DFT results

Compound  Symmetry  System  Theory  Remark  Result  measured
SrGeOSe2  P2_12_12_1, No. 19  lanthanum atom occupying a strontium lattice site (LaSr), 1 out of 8  DFT-r2SCAN  -  theoretical largest gap near EF 1.457 eV; theoretical HOMO-LUMO energy gap ΔEHL 0.519 eV  undoped SrGeOSe2 (orthorhombic, P212121): band gap = 3.16 eV
ZrHf2N  Pnna, No. 52  -  DFT-PBEsol  -  cell volume per atom 17 Å3/atom  -
BaPt2Ga2  P4/nmm  -  DFT-HSE06  -  density of states N(E) averaged over approximately EF ± 0.2 eV 0.470 states/eV per atom  -
NP-SnPdLa  -  zirconium atom occupying a lanthanum lattice site (ZrLa), 1 out of 8  DFT-PBEsol  -  density of states N(E) averaged over approximately EF ± 0.4 eV 0.679 states/eV per atom  -
BiSb3S3Te3  -  magnesium atom occupying a bismuth lattice site (MgBi) in a sheet, 1 out of 4  DFT-r2SCAN  -  maximum spin magnetic moment on a single atom 0.064 μ_B  -
Pd3Sr2  C2/c, No. 15  -  r2SCAN+rVV10  -  density of states N(E) averaged over approximately EF ± 0.4 eV 0.285 states/eV per atom  -
o-HfO2  Pca2_1, No. 29  bromine atom occupying an oxygen lattice site (BrO) (3-fold site), 1 out of 16  r2SCAN+D3(BJ)-ATM  -  total spin moment ms of the cell 1 μ_B; maximum spin magnetic moment on a single atom 0.190 μ_B  -
EuCrO3  Pnma  (001) surface, 8.0 Å film  DFT-HSE06  not the ground state  maximum spin magnetic moment on a single atom 6.101 μ_B  -
WSTe  -  two-dimensional crystal  DFT-HSE06  doubtful  EA 4.4 eV  -
NbScSi  P4/nmm, No. 129  (100) surface plane, t_film = 5.8 Å  DFT-PBEsol  -  E_surf 2.2 J/m²  -
Al2Mo2TaW3  Pmm2, No. 25  -  PET-OMAD-S (machine-learned potential)  -  shear modulus (VRH average) 120.2 GPa; VRH Young's modulus 306.6 GPa; maximum zone-centre vibrational frequency of the computational cell 349.4 cm^-1; ΔE_mix vs. Pmm2 W3Mo3Al2 and Pmm2 W3Ta3Al2 -5.076 meV atom⁻¹; ν (Hill average) 0.275; longitudinal sound velocity vl (polycrystalline) 5.415 km s⁻¹  -
ordered CoIn0.2Al0.8  P4/mmm, No. 123  (101) surface plane, t_film = 8.4 Å  DFT-PBEsol  -  density of states N(E) averaged over approximately EF ± 0.2 eV 0.730 states/eV per atom; spin polarisation in the vicinity of the Fermi level -28.22 %; maximum spin magnetic moment on a single atom 1.447 μ_B  -
Sr5N2S2  C2/m, No. 12  -  HISS  -  theoretical smallest direct gap 2.130 eV  -
Zn2BeMgTe4  P3m1, No. 156  -  DFT-PBEsol  -  elastic stiffness c13 27.09 GPa; elastic stiffness c33 99.77 GPa; elastic stiffness c44 15.58 GPa; ν (Hill average) 0.310; longitudinal sound velocity vl (polycrystalline) 3.848 km s⁻¹; polycrystalline transverse sound velocity 2.020 km s⁻¹  -
Zr4PdAg  P4/mmm  neutral Zr vacancy (13-fold site), 24-atom cell  DFT-PBEsol  -  density of states N(E) averaged over approximately EF ± 0.4 eV 0.822 states/eV per atom  -
Ga3PSb2  P3m1, No. 156  (11-20) surface plane, t_film = 8.3 Å  DFT-r2SCAN  doubtful: it includes the strain energy of another functional's geometry  E_surf 0.5 J/m²  -
TaSc2Ba3O9  P-3m1, No. 164  neutral vacant barium site (VBa) (site 2 of 2), 30-atom supercell, elemental reference states  PET-MAD-S 1.6 (machine-learned potential)  -  E_form 10.5 eV  -
Zr3O2  R-3c, No. 167  (10-11) surface plane, t_film = 13.8 Å  DFT-HSE06  doubtful: it includes the strain energy of another functional's geometry  E_surf 1.8 J/m²  -
Mn3Nb2Si  P6_3/mmc, No. 194  -  DFT-PBEsol  -  density of states N(E) averaged over approximately EF ± 0.4 eV 1.063 states/eV per atom; spin polarisation in the vicinity of the Fermi level 44.15 %; shear modulus (VRH average) 105.4 GPa; VRH Young's modulus 275.9 GPa; elastic stiffness c11 379.0 GPa; elastic stiffness c12 190.7 GPa  -
Os2Th  Fd-3m, No. 227  platinum atom occupying an osmium lattice site (PtOs), 1 out of 16  MS0  -  density of states N(E) averaged over approximately EF ± 0.4 eV 0.944 states/eV per atom  -
wolframite-type NiMoO4  P2/c  Rh substituting for Ni, 1 in 4  PBEsol+DMFT  not the ground state  largest screened d-shell local moment in the paramagnetic phase 1.809 μ_B; max. d-shell μ_inst 1.872 μ_B  -
TaTiSi  P31m, No. 157  -  DFT (LDA)  doubtful: the average over energy may be far from the value at the Fermi level itself, and can even change the other way  density of states N(E) averaged over approximately EF ± 0.4 eV 0.790 states/eV per atom  -
SnAlS2  I4/mcm, No. 140  (100) surface plane, t_film = 3.9 Å  DFT-HSE06  doubtful  density of states N(E) averaged over approximately EF ± 0.2 eV 0.326 states/eV per atom  -
AuMn3N  Pm-3m, No. 221  -  DFT-PBEsol  not the ground state  density of states N(E) averaged over approximately EF ± 0.4 eV 0.744 states/eV per atom; spin polarisation in the vicinity of the Fermi level -10.66 %; maximum spin magnetic moment on a single atom 2.883 μ_B  -
Al4AgNi3  P4/mmm, No. 123  (110) surface plane, t_film = 10.2 Å  DFT-r2SCAN  -  mean nearest-neighbour (NN) spacing 2.474 Å; geometric slab thickness excluding atomic radii 8.268 Å; closest atom–atom distance 2.365 Å  -
Pb4CdSTe4  C2/m  -  DFT-r2SCAN  -  lattice constant a 7.757 Å; lattice parameter b 4.479 Å; cell parameter along the c axis 18.42 Å  -
PtRu6Ta5  Immm, No. 71  (001) surface plane, t_film = 12.7 Å  r2SCAN+SOC  doubtful: it includes the strain energy of another functional's geometry  E_surf 2.9 J/m²  -
AgCaTeCl  C2/m, No. 12  -  r2SCAN+D3(BJ)  -  density 4.939 g cm⁻³; mean nearest-neighbour (NN) spacing 2.824 Å; average nearest-neighbor distance around Cl (CN = 3) 2.817 Å  -
FeTa4P  P4/mcc, No. 124  neutral iron antisite on the tantalum site (FeTa), 24-atom supercell, elemental reference states  r2SCAN+rVV10  -  E_form 1.2 eV  -
TiHf2Se4Te2  C2/m, No. 12  two-dimensional crystal, 2-layer slab  r2SCAN+D3(BJ)  -  mean nearest-neighbour (NN) spacing 2.658 Å; height difference Δz between the highest and lowest atoms 10.12 Å; average interlayer spacing 6.474 Å  -
Hg6PbCdSe8  Pm, No. 6  -  DFT-r2SCAN  -  average nearest-neighbor distance around Cd (CN = 4) 2.681 Å; average nearest-neighbor distance around Pb (CN = 4) 2.937 Å  -
Sc5Si3  P6_3/mcm, No. 193  lead atom occupying a silicon lattice site (PbSi), 1 out of 12  DFT-PBEsol  -  density of states N(E) averaged over approximately EF ± 0.4 eV 0.706 states/eV per atom  -